At the GGA-PBEsol level, a Nb-for-Ge substitution in A15 Mo$_{3}$Ge (25% Nb) shows a density of states within about 0.4 eV of the Fermi level of 0.580 states/eV per atom.
At the HSE level, a neutral Pt antisite on the Ge site (site 2 of 3) in Sr$_{2}$Pt$_{3}$InGe$_{4}$ in P-4m2 (30-atom cell) shows a density of states within about 0.4 eV of the Fermi level of 0.342 states/eV per atom.
At the r²SCAN level, Pd$_{7}$In in Fm-3m shows a density of states within about 0.4 eV of the Fermi level of 1.142 states/eV per atom.
At the SCAN level, a Pd-for-Ni substitution in NiZnAs in F-43m (1 in 8) shows a density of states within about 0.4 eV of the Fermi level of 0.381 states/eV per atom.
At the GGA-PBEsol level, Fe$_{6}$GaGe in P-6m2 shows a density of states within about 0.4 eV of the Fermi level of 0.799 states/eV per atom, a spin polarisation near the Fermi level of -10.99 % and a largest spin moment on one atom of 2.154 μB.
At the GGA-PBEsol level, ordered Ta$_{0.5}$Nb$_{0.5}$C in P-3m1 shows a density of states within about 0.4 eV of the Fermi level of 0.421 states/eV per atom.
According to r²SCAN, BaSrSnBiO$_{6}$ in F-43m has a density of states within about 0.4 eV of the Fermi level of 0.106 states/eV per atom.
According to HSEsol, a Co-for-Mg substitution in MgY$_{2}$N in P6$_{3}$/mmc (1 in 8) has a density of states within about 0.4 eV of the Fermi level of 0.530 states/eV per atom, a spin polarisation near the Fermi level of -7.41 %, a net spin moment of the cell of 7.793 μB and a largest spin moment on one atom of 1.986 μB.
According to r²SCAN, a Pd-for-Au substitution in PtAuGa$_{2}$ in P-3m1 (1 in 9) has a density of states within about 0.4 eV of the Fermi level of 0.332 states/eV per atom.
At the HISS level, Zr$_{3}$NbAl$_{2}$C$_{2}$ in P3m1 shows a density of states within about 0.4 eV of the Fermi level of 0.269 states/eV per atom.
At the GGA-PBEsol level, Y2MnS4 in Cmc21 (remark: not the ground state; doubtful: the moment doesn't fit the electron count, so bands are partly filled on this k-mesh) shows a density of states within about 0.4 eV of the Fermi level of 0.220 states/eV per atom, a spin polarisation near the Fermi level of 81.23 % and a largest spin moment on one atom of 4.222 μB.
At the HSE level, WPt$_{9}$In$_{2}$ in P4/mmm shows a density of states within about 0.4 eV of the Fermi level of 0.344 states/eV per atom.
At the HSE level, a Fe-for-Mo substitution in β-MoB$_{2}$ in R-3m (1 in 8) shows a density of states within about 0.4 eV of the Fermi level of 0.248 states/eV per atom.
According to r2SCAN+SOC, a Hf-for-Sc substitution (site 1 of 4) in Sc$_{9}$ZrIn$_{2}$ in P4/mmm (1 in 18) has a density of states within about 0.4 eV of the Fermi level of 1.278 states/eV per atom.
According to r2SCAN+rVV10, a neutral He interstitial in AuAg in P-3m1 (36-atom cell) (remark: doubtful) has a density of states within about 0.4 eV of the Fermi level of 0.306 states/eV per atom.
At the r²SCAN level, a Cl-for-O substitution (next to 1 Cr and 2 Sc) in Sc$_{2}$IrCrO$_{8}$ in Cmmm (12.5% Cl) (remark: doubtful) shows a density of states within about 0.4 eV of the Fermi level of 0.292 states/eV per atom, a net spin moment of the cell of 0.003 μB, a largest spin moment on one atom of 1.950 μB and a spin polarisation near the Fermi level of 11.58 %.
At the GGA-PBEsol level, a Si-for-Bi substitution in Mg$_{2}$InBi in P4/mmm (1 in 8) shows a density of states within about 0.4 eV of the Fermi level of 0.384 states/eV per atom.
According to HISS+SOC, ordered Cs$_{0.5}$Rb$_{0.5}$F$_{2}$ in Cmmm has a density of states within about 0.4 eV of the Fermi level of 0.556 states/eV per atom and an energy of mixing from CsF2 and RbF2 in the I4/mmm structure of 6.088 meV/atom.
According to GGA-PBEsol, a neutral Bi antisite on the Cu site (4-fold site) in Cu$_{7}$BiO$_{12}$ in Im-3 (40-atom cell) has a density of states within about 0.4 eV of the Fermi level of 0.403 states/eV per atom.
At the HSE level, a neutral Sr antisite on the Sn site in Sr$_{2}$Zn$_{6}$Sn$_{3}$ in P31m (33-atom cell) shows a density of states within about 0.4 eV of the Fermi level of 0.209 states/eV per atom.
At the r2SCAN+SOC level, a P-for-Te substitution in Nb$_{5}$Te$_{4}$ in I4/m (1 in 12) shows a density of states within about 0.4 eV of the Fermi level of 0.566 states/eV per atom.
At the HSE12 level, a Mn-for-Pt substitution in PtGe$_{2}$ in Pnnm (1 in 8) shows a density of states within about 0.4 eV of the Fermi level of 0.242 states/eV per atom, a spin polarisation near the Fermi level of -3.37 %, a net spin moment of the cell of 3.362 μB and a largest spin moment on one atom of 3.697 μB.
According to GGA-PBEsol, a W-for-Nb substitution (next to 4 Mo and 4 Rh) in Nb$_{4}$Mo$_{3}$Rh in Pmmm (1 in 16) has a density of states within about 0.4 eV of the Fermi level of 0.695 states/eV per atom.
According to HSE, CoIn$_{4}$ in Pm-3m has a density of states within about 0.4 eV of the Fermi level of 0.345 states/eV per atom, a shear modulus (Hill average) of 20.12 GPa, a Young's modulus (Hill average) of 54.42 GPa, an elastic constant C11 of 140.0 GPa, an elastic constant C12 of 21.91 GPa and an elastic constant C44 of 7.80 GPa.